Simulation summary

We ran DFT-r2SCAN on Mn3NTa3 in I41md, #109 (remark: the magnetic order is undecided) and found that its net magnetization is 0.38 μB/atom.

When Al8CuLi7O16 in R-3m, #166 is calculated with DFT-HSE06, the net magnetization is 0.00 μB/atom.

When Cd3Ge2HgP8Si2 in P-4, #81 is calculated with DFT-r2SCAN, the net magnetization is 0.00 μB/atom.

When Na2O7Sn2Zr in P-1, #2 is calculated with r2SCAN+rVV10, the net magnetization is 0.00 μB/atom.

When AlAsSe2Zn2 in C222, #21 is calculated with DFT-r2SCAN, the net magnetization is 0.00 μB/atom.

We ran DFT-r2SCAN on BeNi3 in I4/mmm, #139 and found that its net magnetization is 0.39 μB/atom.

When C26Nb21Ti6 in Fm-3m, #225 is calculated with DFT-r2SCAN, the net magnetization is 0.00 μB/atom.

When F12K2MoTe in P1, #1 is calculated with r2SCAN+rVV10, the net magnetization is 0.00 μB/atom.